Relaxed structures from a DFT study of an O vacancy near the interface of SiO2 on the polar faces of Al0.25Ga0.75N

They can include metastable forms and reference structures, such as a clean host or a free molecule. Learned potentials proposed many of the starting structures, and made any amorphous part.

A periodic cell (Al20Ga59H6N75O72Si33, charge -1, net moment 1 μB), relaxed in r2SCAN:
265
Lattice="11.4786 0 0 -0.4415 11.4701 0 0.8757 -0.6175 24.9292" pbc="T T T"
N 2.323 8.823 0.441
N 8.508 7.162 0.506
N 4.651 11.057 0.563
N 9.437 4.141 0.66
N 6.27 4.882 0.725
N 3.327 5.702 0.7
N 0.187 6.426 0.693
N 5.441 7.932 0.67
N 7.261 1.896 0.84
N 1.068 3.38 0.833
N 10.778 9.548 0.832
N 7.814 10.333 0.84
N 1.908 0.409 0.863
N 10.41 1.119 0.908
N 4.168 2.682 0.927
Ga 10.326 7.697 1.233
Ga 4.121 9.297 1.212
Ga 6.816 0.083 1.343
Ga 3.776 0.838 1.304
Ga 11.187 4.681 1.336
Ga 8.063 5.382 1.254
Ga 1.951 7.015 1.261
Ga 7.243 8.517 1.306
Al 1.078 10.055 1.273
Ga 9.05 2.378 1.395
Ga 2.823 3.957 1.415
Al 5.053 6.164 1.361
Al 9.522 10.845 1.434
Al 0.626 1.647 1.457
Ga 5.944 3.156 1.482
N 8.091 5.425 3.226
N 2.027 7 3.233
N 10.332 7.706 3.2
N 7.215 8.471 3.241
N 4.16 9.216 3.201
N 1.154 9.97 3.18
N 6.826 0.08 3.283
N 3.777 0.841 3.266
N 0.677 1.633 3.311
N 9.03 2.39 3.33
N 2.862 3.981 3.342
N 11.223 4.673 3.274
N 5.063 6.202 3.255
N 9.505 10.784 3.296
N 5.964 3.188 3.385
Ga 2.002 0.313 3.872
Ga 10.379 1.112 3.934
Ga 4.181 2.637 3.938
Ga 1.088 3.42 3.947
Ga 9.449 4.188 3.929
Al 6.378 4.953 3.907
Al 3.317 5.734 3.891
Ga 0.224 6.465 3.87
Ga 8.574 7.2 3.877
Al 5.48 7.974 3.85
Al 2.436 8.749 3.868
Ga 10.841 9.489 3.861
Ga 7.721 10.265 3.899
Ga 4.627 11.011 3.911
Ga 7.268 1.863 3.961
N 5.494 8.005 5.748
N 2.009 0.321 5.806
N 6.409 4.936 5.792
N 3.303 5.743 5.782
N 0.272 6.432 5.832
N 8.608 7.211 5.816
N 2.48 8.724 5.78
N 10.857 9.496 5.798
N 7.708 10.295 5.835
N 10.393 1.1 5.856
N 7.273 1.822 5.885
N 4.196 2.629 5.869
N 1.072 3.428 5.872
N 9.52 4.186 5.869
N 4.673 10.995 5.863
Ga 2.868 3.945 6.441
Al 2.013 6.978 6.419
Ga 10.387 7.721 6.444
Al 4.219 9.236 6.431
Ga 9.513 10.765 6.449
Al 6.852 0.066 6.462
Ga 3.766 0.822 6.48
Ga 0.692 1.599 6.477
Ga 9.055 2.37 6.484
Ga 5.982 3.156 6.501
Al 11.26 4.684 6.452
Ga 8.156 5.434 6.515
Ga 5.092 6.212 6.462
Ga 7.273 8.491 6.455
Ga 1.142 10.012 6.465
N 6.876 0.077 8.332
N 11.269 4.665 8.33
N 2.039 6.971 8.316
N 4.289 9.203 8.322
N 3.748 0.866 8.422
N 0.746 1.561 8.409
N 9.062 2.345 8.404
N 2.923 3.91 8.363
N 5.166 6.181 8.421
N 10.383 7.738 8.373
N 7.274 8.455 8.387
N 1.177 10.073 8.417
N 9.545 10.752 8.366
N 5.967 3.176 8.455
N 8.127 5.396 8.465
Al 4.207 2.648 8.94
Ga 0.237 6.463 8.943
Ga 10.415 1.065 9.014
Ga 1.14 3.391 8.985
Ga 9.514 4.124 9.036
Ga 3.38 5.683 9.012
Al 5.566 7.943 9.022
Ga 2.508 8.768 8.973
Ga 7.765 10.264 9.015
Ga 4.686 11.031 8.992
Al 2.034 0.342 9.078
Ga 7.293 1.827 9.079
Al 6.408 4.908 9.137
Ga 8.627 7.204 9.066
Ga 10.874 9.511 9.071
N 4.18 2.682 10.779
N 10.438 1.108 10.911
N 1.135 3.366 10.897
N 0.307 6.496 10.867
N 5.566 7.937 10.894
N 2.564 8.717 10.934
N 7.825 10.245 10.9
N 4.662 11.02 10.91
N 7.335 1.803 11.038
N 9.546 4.045 10.964
N 3.33 5.726 10.982
N 8.681 7.161 10.999
N 10.949 9.504 10.997
N 2.029 0.382 11.05
N 6.403 4.875 11.122
Al 2.03 6.985 11.217
Ga 3.881 0.915 11.429
Al 0.653 1.649 11.543
Al 9.094 2.272 11.549
Ga 11.335 4.683 11.47
Al 4.311 9.245 11.485
Ga 5.914 3.005 11.587
Ga 2.874 3.902 11.615
Ga 8.256 5.361 11.636
Ga 7.367 8.471 11.566
Ga 10.448 7.738 11.706
Ga 1.23 9.994 11.677
Ga 9.566 10.773 11.687
Ga 6.927 -0.026 11.827
Ga 5.083 6.237 11.786
O 5.137 1.958 13.077
H 2.892 3.877 13.136
O 11.816 1.928 13.241
O 11.475 5.164 13.236
H 10.479 7.752 13.243
O 4.69 9.348 13.154
O 9.137 1.98 13.298
O 8.753 5.208 13.394
O 7.269 8.738 13.386
O 1.592 9.596 13.424
O 4.866 6.247 13.638
Si 6.149 9.877 13.654
Si 10.493 2.062 14.104
Si 10.164 5.208 14.127
Si 5.12 2.374 14.647
Si 2.481 9.402 14.739
O 6.271 3.541 14.771
O 10.321 3.677 14.913
O 3.239 7.966 14.857
Si 4.069 6.593 14.998
O 3.397 10.736 14.981
O 3.645 2.878 15.099
O 6.002 10.237 15.239
O 2.94 5.424 15.29
O 10.184 6.272 15.351
O 10.815 1.52 15.626
O 5.503 1.172 15.656
O 7.69 5.642 15.849
Si 4.733 11.062 15.817
Si 2.738 3.947 15.888
O 1.174 3.494 15.979
Si 7.021 4.166 16.055
O 1.555 9.38 16.059
Si 11.166 3.005 16.231
Si 8.924 6.61 16.309
O 4.982 6.662 16.405
O 8.598 8.2 16.423
O 8.109 3.113 16.643
O 10.665 9.834 16.826
O 5.901 4.354 17.207
Si 9.2 9.4 17.34
O 3.155 3.903 17.43
Si 0.678 9.446 17.357
O 4.482 10.648 17.351
O 8.184 10.658 17.535
O 10.489 3.263 17.658
Si 5.5 5.843 17.725
O 9.359 6.15 17.802
Si 8.901 3.011 18.057
O 0.713 8 18.126
O 1.233 10.597 18.386
O 6.835 6.373 18.537
O 8.749 1.56 18.716
Si 3.078 4.684 18.822
Si 5.083 -0.351 18.877
Si 8.193 0.046 18.865
O 1.743 5.599 18.938
O 4.356 5.687 18.863
O 9.518 8.906 18.86
Si 8.3 5.786 18.973
O 6.617 0.08 19.085
O 4.201 0.994 19.105
O 8.359 4.153 19.077
Si 1.236 7.084 19.357
O 4.225 9.853 19.815
Si 1.458 -0.359 19.915
O 3.141 3.48 19.894
O 2.495 7.83 20.041
O 1.897 1.183 20.18
Si 3.373 1.903 20.17
Si 9.677 9.847 20.18
O 8.388 10.818 20.19
O 10.934 10.865 20.244
O 8.812 6.425 20.355
O 11.487 6.844 20.398
Si 3.109 9.145 20.752
O 1.909 10.224 20.932
Si 10.071 7.117 21.106
O 9.828 8.71 21.305
O 4.272 1.91 21.514
O 5.802 -0.238 22.047
O 3.609 8.686 22.233
Si 5.234 1.164 22.566
O 10.075 6.467 22.609
O 6.138 8.637 23.126
O 5.378 4.209 23.192
O 11.492 4.276 23.244
O 1.567 7.298 23.241
O 6.434 1.945 23.332
O 2.776 4.69 23.324
O 10.239 1.901 23.351
O 8.798 4.074 23.356
O 7.394 6.243 23.4
O 8.222 -0.573 23.536
O 1.574 0.857 23.473
O 4.677 6.617 23.527
Ga 6.028 10.381 23.493
O 8.703 8.32 23.614
Si 2.708 8.364 23.566
O 10.351 10.33 23.588
O 4.149 0.619 23.718
Ga 7.034 3.716 23.712
Ga 1.209 5.555 23.672
Si 8.94 6.737 23.723
O 1.998 9.84 23.712
Si 10.233 3.446 23.774
Si 4.225 5.073 23.831
Si 6.151 7.244 23.826
Ga 11.309 0.572 23.866
Si 2.733 -0.074 24.038
Si 8.88 9.856 24.002
H 8.107 1.247 24.744
H 1.971 2.75 24.737
H 11.601 9.02 24.741
H 5.141 2.103 24.844

A periodic cell (Al20Ga59H6N75O72Si33), relaxed in r2SCAN:
265
Lattice="11.4786 0 0 -0.4415 11.4701 0 0.8757 -0.6175 24.9292" pbc="T T T"
N 2.361 8.846 0.408
N 8.547 7.183 0.505
N 4.691 11.083 0.536
N 9.475 4.162 0.638
N 5.483 7.959 0.642
N 6.309 4.905 0.695
N 3.365 5.728 0.672
N 0.223 6.449 0.67
N 1.951 0.434 0.841
N 7.3 1.922 0.814
N 1.107 3.404 0.807
N 10.82 9.576 0.809
N 7.856 10.366 0.831
N 10.448 1.141 0.889
N 4.21 2.707 0.897
Ga 8.101 5.401 1.227
Ga 1.989 7.04 1.224
Ga 10.368 7.724 1.206
Ga 4.159 9.322 1.174
Al 1.121 10.08 1.244
Ga 6.854 0.111 1.315
Ga 3.819 0.863 1.272
Ga 11.226 4.704 1.305
Al 5.093 6.19 1.325
Ga 7.281 8.547 1.282
Al 0.665 1.671 1.429
Ga 9.089 2.4 1.37
Ga 2.863 3.983 1.38
Al 9.564 10.871 1.416
Ga 5.984 3.183 1.45
N 3.815 0.869 3.237
N 11.262 4.699 3.246
N 8.131 5.449 3.203
N 5.102 6.23 3.226
N 2.064 7.027 3.204
N 10.374 7.737 3.177
N 7.254 8.503 3.222
N 4.197 9.246 3.172
N 1.189 10 3.157
N 6.864 0.109 3.257
N 0.714 1.659 3.288
N 9.07 2.413 3.311
N 2.9 4.007 3.313
N 9.545 10.813 3.281
N 6.003 3.213 3.359
Ga 2.042 0.343 3.841
Ga 0.261 6.492 3.831
Ga 8.615 7.228 3.836
Al 5.517 8.004 3.812
Al 2.473 8.778 3.829
Ga 10.878 9.518 3.838
Ga 10.42 1.138 3.913
Ga 7.307 1.887 3.932
Ga 4.217 2.662 3.901
Ga 1.125 3.447 3.913
Ga 9.491 4.213 3.894
Al 6.416 4.979 3.869
Al 3.354 5.762 3.851
Ga 7.759 10.3 3.871
Ga 4.666 11.043 3.875
N 5.53 8.039 5.718
N 2.512 8.76 5.746
N 2.049 0.355 5.784
N 10.435 1.127 5.847
N 4.228 2.654 5.836
N 1.106 3.456 5.845
N 9.563 4.213 5.838
N 6.447 4.965 5.761
N 3.337 5.772 5.751
N 0.306 6.46 5.8
N 8.651 7.241 5.78
N 10.887 9.529 5.786
N 7.745 10.336 5.818
N 4.713 11.034 5.83
N 7.312 1.846 5.863
Ga 9.092 2.404 6.448
Ga 6.013 3.176 6.448
Ga 2.902 3.967 6.394
Al 11.3 4.714 6.421
Ga 5.127 6.241 6.404
Al 2.041 7.013 6.367
Ga 10.427 7.747 6.406
Ga 7.32 8.525 6.393
Al 4.25 9.282 6.378
Ga 1.178 10.049 6.425
Ga 9.543 10.798 6.436
Al 6.882 0.097 6.451
Ga 3.808 0.848 6.458
Ga 0.737 1.632 6.451
Ga 8.204 5.464 6.459
N 6.899 0.106 8.338
N 2.951 3.936 8.326
N 11.312 4.698 8.309
N 2.059 7.01 8.269
N 10.421 7.764 8.348
N 7.324 8.49 8.327
N 4.314 9.258 8.264
N 3.784 0.895 8.408
N 0.792 1.6 8.402
N 9.104 2.385 8.373
N 5.993 3.194 8.398
N 8.18 5.428 8.413
N 5.199 6.213 8.393
N 1.208 10.113 8.386
N 9.57 10.79 8.385
Al 4.239 2.676 8.903
Ga 3.376 5.716 8.909
Ga 0.272 6.492 8.923
Al 5.603 8.018 8.886
Ga 2.545 8.807 8.914
Ga 10.46 1.135 8.951
Ga 1.179 3.432 8.972
Ga 9.558 4.16 9.009
Al 6.473 4.906 9.019
Ga 8.658 7.234 9.026
Ga 10.931 9.523 9.004
Ga 7.758 10.281 9
Ga 4.711 11.066 9.035
Al 2.081 0.373 9.072
Ga 7.33 1.869 9.068
N 4.197 2.721 10.742
N 5.61 8.039 10.752
N 10.473 1.144 10.899
N 1.174 3.414 10.9
N 9.604 4.085 10.941
N 3.346 5.775 10.922
N 0.341 6.543 10.862
N 2.578 8.758 10.854
N 7.855 10.217 10.927
N 7.383 1.926 10.992
N 6.453 4.904 11.026
N 8.705 7.181 10.96
N 10.983 9.543 10.985
N 4.645 11.02 10.963
N 2.057 0.408 11.065
Ga 5.157 6.277 11.225
Al 2.056 7.052 11.21
Ga 9.589 10.804 11.229
Ga 3.93 0.957 11.473
Al 0.71 1.69 11.538
Al 9.107 2.331 11.548
Ga 5.934 3.021 11.533
Ga 11.368 4.733 11.479
Al 4.314 9.258 11.457
Ga 2.923 3.933 11.604
Ga 8.303 5.389 11.606
Ga 7.374 8.473 11.561
Ga 10.457 7.756 11.691
Ga 1.289 10.008 11.662
Ga 6.975 0.028 12.171
O 5.041 2.027 13.046
H 2.98 4.017 13.133
O 4.457 8.831 13.111
O 0.408 1.942 13.236
O 11.427 5.237 13.246
H 10.402 7.828 13.226
O 9.235 1.988 13.283
O 8.718 5.16 13.38
O 7.087 8.297 13.354
O 1.518 9.324 13.368
Si 10.572 2.114 14.111
Si 10.114 5.217 14.144
Si 5.684 8.487 14.107
Si 5.103 2.243 14.661
O 5.263 7.008 14.724
Si 2.283 9.351 14.782
O 3.316 10.613 14.817
O 6.192 3.446 14.898
O 10.364 3.696 14.932
O 3.651 2.724 15.241
O 2.939 7.943 15.329
O 5.712 9.651 15.267
O 5.58 0.89 15.418
O 3.215 5.343 15.442
O 10.067 6.266 15.379
O 10.908 1.545 15.618
Si 3.984 6.767 15.693
Si 4.665 10.824 15.687
O 7.569 5.609 15.862
O 1.216 3.565 16.046
Si 2.829 3.873 16.027
O 1.261 9.674 15.973
Si 6.91 4.154 16.159
Si 11.211 3.022 16.266
Si 8.796 6.555 16.347
O 8.416 8.13 16.455
O 8.035 3.133 16.731
O 10.455 9.78 16.875
O 4.594 6.768 17.219
O 5.798 4.412 17.301
Si 0.504 9.476 17.342
O 4.331 10.651 17.262
Si 8.998 9.333 17.38
O 7.965 10.576 17.539
O 3.182 3.821 17.58
O 10.469 3.218 17.669
O 9.227 6.081 17.835
O 0.705 7.989 18.024
Si 8.887 2.949 18.099
Si 5.39 5.717 18.187
O 1.045 10.587 18.408
O 8.712 1.472 18.69
Si 4.908 -0.291 18.777
Si 8.023 0.011 18.855
O 1.702 5.574 18.884
O 6.78 6.224 18.876
O 9.323 8.835 18.894
O 6.442 0.158 19.008
O 4 1.043 18.993
Si 2.952 4.538 19
Si 8.304 5.678 19.105
O 8.396 4.05 19.185
Si 1.248 7.088 19.273
O 4.35 5.292 19.352
O 4.031 9.979 19.786
O 2.59 7.753 19.88
O 2.714 3.316 20.009
Si 0.837 10.965 19.976
Si 3.224 1.795 20.214
Si 9.487 9.807 20.194
O 8.173 10.749 20.186
O 10.729 10.845 20.24
O 1.838 0.953 20.38
O 8.923 6.311 20.433
O 11.537 6.949 20.378
Si 3.023 9.087 20.686
O 1.638 9.912 20.902
Si 10.128 7.125 21.133
O 9.731 8.687 21.317
O 4.294 1.875 21.427
O 5.828 -0.234 22.022
O 3.597 8.656 22.147
Si 5.266 1.179 22.514
O 10.176 6.516 22.654
O 6.161 8.66 23.091
O 5.409 4.225 23.168
O 11.54 4.276 23.221
O 1.578 7.328 23.232
O 10.263 1.913 23.337
O 6.471 1.971 23.262
O 8.841 4.102 23.333
O 2.809 4.729 23.295
O 7.445 6.263 23.374
O 8.267 -0.555 23.514
O 1.608 0.883 23.467
O 4.723 6.641 23.5
Si 2.739 8.383 23.522
Ga 6.072 10.404 23.464
Ga 1.234 5.578 23.647
O 8.719 8.335 23.638
O 10.393 10.339 23.57
O 4.182 0.672 23.686
Si 10.272 3.461 23.75
Ga 7.072 3.736 23.67
Si 8.988 6.755 23.725
O 2.073 9.877 23.671
Ga 11.342 0.587 23.843
Si 4.261 5.1 23.8
Si 6.198 7.268 23.794
Si 2.78 -0.039 24.018
Si 8.921 9.876 23.992
H 8.153 1.273 24.718
H 2.006 2.771 24.711
H 11.638 9.047 24.718
H 5.177 2.126 24.811

A periodic cell (Al20Ga59H6N75O72Si33, charge -2), relaxed in r2SCAN:
265
Lattice="11.4786 0 0 -0.4415 11.4701 0 0.8757 -0.6175 24.9292" pbc="T T T"
N 2.33 8.849 0.446
N 8.519 7.185 0.511
N 4.664 11.085 0.571
N 9.449 4.166 0.67
N 6.28 4.908 0.73
N 3.337 5.729 0.712
N 0.197 6.45 0.706
N 5.451 7.961 0.681
N 7.276 1.923 0.843
N 1.083 3.406 0.839
N 10.794 9.577 0.839
N 7.831 10.36 0.847
N 1.924 0.434 0.87
N 10.424 1.142 0.913
N 4.186 2.708 0.93
Ga 10.339 7.725 1.243
Ga 4.133 9.326 1.222
Ga 6.832 0.11 1.349
Ga 3.793 0.866 1.315
Ga 11.2 4.706 1.348
Ga 8.075 5.408 1.263
Ga 1.961 7.043 1.272
Ga 7.258 8.543 1.315
Al 1.094 10.082 1.287
Ga 9.066 2.403 1.405
Ga 2.84 3.983 1.423
Al 5.066 6.192 1.371
Al 9.537 10.871 1.445
Al 0.641 1.673 1.463
Ga 5.961 3.184 1.489
N 8.113 5.461 3.234
N 2.047 7.034 3.241
N 10.352 7.74 3.207
N 7.237 8.504 3.249
N 4.181 9.249 3.209
N 1.176 10.002 3.189
N 6.849 0.112 3.286
N 3.801 0.874 3.274
N 0.7 1.665 3.315
N 9.053 2.422 3.337
N 2.885 4.014 3.347
N 11.245 4.706 3.282
N 5.084 6.236 3.264
N 9.527 10.816 3.304
N 5.988 3.221 3.39
Ga 2.026 0.346 3.884
Ga 10.403 1.144 3.947
Ga 4.205 2.672 3.949
Ga 9.472 4.222 3.94
Al 6.401 4.987 3.917
Al 3.338 5.768 3.903
Ga 0.243 6.501 3.885
Ga 8.597 7.237 3.896
Al 5.505 8.009 3.864
Al 2.46 8.783 3.883
Ga 10.863 9.521 3.877
Ga 7.743 10.299 3.912
Ga 4.654 11.045 3.924
Ga 7.291 1.894 3.971
Ga 1.111 3.454 3.956
N 2.042 0.357 5.812
N 6.437 4.976 5.796
N 3.33 5.782 5.789
N 0.299 6.475 5.84
N 8.64 7.259 5.833
N 5.529 8.046 5.759
N 2.511 8.763 5.789
N 10.886 9.534 5.807
N 7.74 10.336 5.844
N 10.426 1.139 5.864
N 7.302 1.857 5.891
N 4.226 2.671 5.872
N 1.101 3.469 5.875
N 9.55 4.229 5.874
N 4.712 11.033 5.87
Al 2.04 7.018 6.435
Al 4.252 9.276 6.446
Al 6.891 0.104 6.488
Ga 3.805 0.861 6.485
Ga 0.729 1.641 6.489
Ga 9.086 2.411 6.492
Ga 6.014 3.195 6.512
Ga 2.896 3.984 6.457
Al 11.293 4.728 6.465
Ga 8.185 5.479 6.525
Ga 5.121 6.253 6.474
Ga 10.422 7.766 6.477
Ga 7.306 8.54 6.485
Ga 1.17 10.049 6.484
Ga 9.544 10.803 6.467
N 11.312 4.715 8.337
N 2.069 7.013 8.325
N 4.328 9.247 8.331
N 6.93 0.117 8.358
N 3.805 0.909 8.413
N 0.802 1.607 8.41
N 9.099 2.395 8.4
N 2.956 3.953 8.374
N 5.199 6.231 8.424
N 10.429 7.792 8.404
N 7.317 8.519 8.417
N 1.21 10.111 8.427
N 9.585 10.797 8.374
N 6.007 3.22 8.456
N 8.159 5.452 8.464
Al 4.247 2.691 8.948
Ga 10.46 1.113 9.013
Ga 1.171 3.437 9.017
Ga 9.551 4.179 9.034
Ga 3.41 5.731 9.025
Ga 0.274 6.506 8.989
Al 5.608 7.99 9.038
Ga 2.545 8.809 8.985
Ga 4.734 11.077 9.015
Al 2.099 0.378 9.076
Ga 7.34 1.875 9.101
Al 6.441 4.955 9.14
Ga 8.668 7.256 9.088
Ga 10.902 9.576 9.13
Ga 7.829 10.324 9.087
N 4.223 2.731 10.779
N 10.503 1.178 10.876
N 1.167 3.411 10.934
N 9.576 4.122 10.936
N 0.347 6.537 10.916
N 5.616 7.981 10.907
N 2.61 8.76 10.934
N 4.727 11.061 10.924
N 2.131 0.401 11.006
N 3.362 5.776 10.982
N 8.724 7.217 11.01
N 7.925 10.315 10.982
N 7.388 1.859 11.06
N 6.426 4.922 11.105
N 10.97 9.591 11.055
Al 2.069 7.037 11.253
Ga 3.956 0.965 11.489
Al 0.746 1.649 11.51
Al 9.175 2.36 11.548
Ga 11.343 4.714 11.542
Al 4.356 9.288 11.489
Ga 5.957 3.049 11.577
Ga 2.915 3.949 11.619
Ga 8.279 5.412 11.633
Ga 7.423 8.525 11.591
Ga 10.487 7.798 11.746
Ga 1.278 10.047 11.683
Ga 5.114 6.273 11.792
Ga 6.982 0.022 11.866
Ga 9.651 10.898 11.867
O 5.086 1.872 13.044
H 2.96 3.935 13.135
O 0.538 1.508 13.211
O 9.357 2.066 13.24
O 4.716 9.359 13.162
O 11.361 5.131 13.305
H 10.502 7.843 13.274
O 8.648 5.208 13.383
O 7.301 8.764 13.41
O 1.587 9.529 13.41
O 4.83 6.212 13.63
Si 6.168 9.889 13.678
Si 10.542 1.065 13.75
Si 10.032 5.187 14.198
Si 5.062 2.304 14.623
O 6.247 3.438 14.721
Si 2.435 9.33 14.75
O 3.194 7.895 14.858
O 3.594 2.815 15.046
Si 4.008 6.503 14.991
O 3.36 10.65 15.002
O 10.056 3.936 15.22
O 9.997 6.495 15.206
O 2.871 5.336 15.251
O 5.99 10.213 15.266
O 10.679 1.346 15.379
O 5.43 1.114 15.651
O 1.051 3.301 15.71
Si 2.574 3.831 15.782
Si 4.693 11.002 15.825
Si 10.986 2.85 15.941
O 7.626 5.53 15.885
Si 6.987 4.031 16.039
O 1.476 9.32 16.047
Si 8.809 6.605 16.272
O 4.93 6.564 16.389
O 8.374 8.169 16.487
O 7.991 2.936 16.674
O 10.556 9.706 16.784
O 5.8 4.213 17.138
Si 9.087 9.339 17.35
Si 0.576 9.374 17.332
O 2.91 3.786 17.355
O 4.446 10.575 17.356
O 10.489 2.888 17.512
O 8.112 10.621 17.574
Si 5.448 5.699 17.683
O 9.327 6.151 17.748
Si 8.933 2.857 17.995
O 0.663 7.943 18.125
O 1.099 10.544 18.364
O 6.785 6.182 18.53
Si 2.958 4.574 18.738
O 8.676 1.49 18.806
O 4.264 5.541 18.781
Si 5.021 -0.413 18.877
Si 8.119 -0.011 18.913
O 1.655 5.525 18.917
Si 8.306 5.682 18.912
O 9.462 8.863 18.866
O 8.481 4.067 19
O 6.541 0.018 19.129
O 4.124 0.923 19.08
Si 1.188 7.013 19.339
O 3.045 3.392 19.838
O 4.148 9.801 19.818
Si 1.367 -0.438 19.905
O 2.473 7.723 20.024
Si 3.311 1.833 20.149
O 1.854 1.081 20.218
Si 9.603 9.791 20.191
O 8.293 10.727 20.235
O 8.787 6.338 20.313
O 10.845 10.828 20.268
O 11.454 6.8 20.404
Si 3.038 9.061 20.731
O 1.796 10.089 20.895
Si 10.02 7.054 21.077
O 9.765 8.643 21.302
O 4.25 1.886 21.475
O 5.784 -0.238 22.056
O 3.572 8.643 22.214
Si 5.224 1.179 22.544
O 10.036 6.44 22.599
O 6.13 8.661 23.138
O 5.369 4.217 23.211
O 6.435 1.963 23.296
O 11.497 4.293 23.256
O 2.775 4.727 23.338
O 1.526 7.336 23.282
O 10.246 1.917 23.366
O 8.797 4.077 23.371
O 7.391 6.261 23.414
O 8.23 -0.554 23.546
O 1.582 0.884 23.487
O 4.686 6.635 23.54
Ga 6.035 10.408 23.5
O 8.706 8.338 23.631
Si 2.696 8.383 23.571
O 10.36 10.345 23.584
O 4.152 0.669 23.724
Ga 7.032 3.726 23.712
Ga 1.203 5.581 23.685
Si 8.938 6.754 23.729
O 2.027 9.877 23.703
Si 10.238 3.463 23.785
Si 4.227 5.097 23.846
Si 6.154 7.269 23.839
Ga 11.318 0.586 23.869
Si 2.748 -0.041 24.046
Si 8.89 9.875 24.008
H 8.129 1.273 24.748
H 1.984 2.778 24.744
H 11.617 9.045 24.748
H 5.151 2.124 24.845
